Simulation summary

Within PBE, wurtzite SiGe (P63mc) is found to have an energy difference ΔE with respect to the Cm phase of 19.29 meV atom⁻¹.

Within PET-MAD-S 1.6 (machine-learned potential), 2H-SiC is found to have an energy difference ΔE with respect to the Cm phase of -966.2 meV atom⁻¹.

InGaSe2 (P4/ncc) was studied in LDA (remark: doubtful: it includes the strain energy of another functional's geometry), where its energy difference ΔE with respect to the Cm phase equals 13.37 meV atom⁻¹.

SiSn (F-43m) was studied in GFN1-xTB (tight binding), where its energy difference ΔE with respect to the Cm phase equals 179.4 meV atom⁻¹.

orthorhombic ZnSiO₃ (#72) was studied in PBE (remark: doubtful: it includes the strain energy of another functional's geometry), where its energy difference ΔE with respect to the Cm phase equals -284.9 meV atom⁻¹.

Within LDA, trigonal ordered Mg₀.₅Zn₀.₅O (#156) is found to have an energy difference ΔE with respect to the Cm phase of 1.57 meV atom⁻¹.

rhombohedral ordered Mg₀.₅Cd₀.₅Te (#160) was studied in PBEsol, where its energy difference ΔE with respect to the Cm phase equals -2.65 meV atom⁻¹.

3C-GeC was studied in PBE, where its energy difference ΔE with respect to the Cm phase equals -335.1 meV atom⁻¹.

Within PBEsol+D3(BJ), InAlN2 (I-42d) (remark: doubtful: it includes the strain energy of another functional's geometry) is found to have an energy difference ΔE with respect to the Cm phase of -66.72 meV atom⁻¹.

Within PBE, B2 CuZr (remark: doubtful: it includes the strain energy of another functional's geometry) is found to have an energy difference ΔE with respect to the Cm phase of 22.95 meV atom⁻¹.

Within PBE, LiAgF2 (I-42d) (remark: doubtful: it includes the strain energy of another functional's geometry) is found to have an energy difference ΔE with respect to the Cm phase of -4.15 meV atom⁻¹.

Within WC, cubic NaLaZr₂O₆ (#225) (remark: doubtful: it includes the strain energy of another functional's geometry) is found to have an energy difference ΔE with respect to the Cm phase of 102.2 meV atom⁻¹.

Within r2SCAN, 4H-ZnS (#186) (relaxed from P63mc) is found to have an energy difference ΔE with respect to the Cm phase of 0.28 meV atom⁻¹.

high quartz (SiO₂) was studied in r2SCAN (remark: doubtful: it includes the strain energy of another functional's geometry), where its energy difference ΔE with respect to the Cm phase equals -10.72 meV atom⁻¹.

tetragonal ordered PbZr₀.₅Hf₀.₅O₃ (#99) was studied in RPBE (remark: doubtful: it includes the strain energy of another functional's geometry), where its energy difference ΔE with respect to the Cm phase equals 8.51 meV atom⁻¹.

Within SCAN, CuAu-I ordered In₀.₅Ga₀.₅As (remark: doubtful: it includes the strain energy of another functional's geometry) is found to have an energy difference ΔE with respect to the Cm phase of 6.29 meV atom⁻¹.

Within r2SCAN+D3(BJ), kawazulite (Bi₂SeTe₂) is found to have an energy difference ΔE with respect to the Cm phase of -104.0 meV atom⁻¹.

SnSi2 (Fm-3m) was studied in LDA (remark: doubtful: it includes the strain energy of another functional's geometry), where its energy difference ΔE with respect to the Cm phase equals 559.6 meV atom⁻¹.